Pt6AgIn in P4/mmm, neutral In vacancy, 32-atom cell, from the pure elements by TM (remark: doubtful: it includes the strain energy of another functional's geometry) => E_form 3.22 eV
Mo2V3Co in No. 166 by SG4 => cell volume per atom 13.3 Å³ per atom
Ba4CaTe5 in No. 166, (11-20) facet, 9.6 Å thick by HSE => ionization potential 4.55 eV
In4Al2N3P3 in No. 8, Se-for-P substitution (SeP) (next to 2 Al and 2 In), 1 of 9 replaced by HSE => electronic density of states near the Fermi level (within about 0.4 eV) 0.059 states/eV per atom
CaAg2GeS4 in No. 23 by MACE-MPA-0+D3(BJ) (machine-learned potential) => cell volume per atom 20.7 Å³ per atom
TiIrZn2 in No. 216, Ta-for-Ti substitution (TaTi), 1 of 8 replaced by TM => electronic density of states near the Fermi level (within about 0.4 eV) 0.623 states/eV per atom
Sc5SnBi4 in No. 87, As-for-Bi substitution (AsBi), 1 of 12 replaced by LDA (remark: doubtful: it includes the strain energy of another functional's geometry) => energy of substitution -1.09 eV
La5PAs4 in No. 71, (100) facet, 6.5 Å thick by LDA (remark: doubtful: it includes the strain energy of another functional's geometry) => surface energy σ 1.42 J m-2